DFT results

formula	space group	system	functional	result
Cd5STe4 (11-20) surface	R3m, no. 160	9.0 Å film	DFT-PBEsol	calculated electronic band gap 1.38 eV
YIn2AlO6	R3, no. 146	-	DFT-PBE	electron band mass 0.31 m_0
SrPtSi (0 0 1) surface	P213, no. 198	13.1 Å film	DFT-PBEsol	calculated electronic band gap 0.00 eV
MoSi3C4	P3m1, no. 156	neutral Si-on-Mo antisite (Si_Mo), 32-atom cell, from the pure elements	PET-MAD-S 1.6 (machine-learned potential)	energy of formation -0.78 eV
HfSnS3Se	Cm, no. 8	two-dimensional crystal, 2 layers	DFT (LDA)	calculated electronic band gap 0.00 eV
Ti3Nb3Al2C4	P-3m1, no. 164	-	DFT-PBE	D(E) averaged from about 0.4 eV below to about 0.4 eV above EF 0.323 states/eV per atom
SnSiO4	I41md, no. 109	-	rigid-ion Morse (force field)	highest phonon frequency at q = 0 for the cell used in the calculation 994.3 cm-1
Al5P4As	I-4, no. 82	neutral Al-on-As antisite (Al_As), 40-atom cell	DFT-PBE	total magnetization of the cell 1.999 Bohr magnetons; highest spin moment of any atom 0.160 Bohr magnetons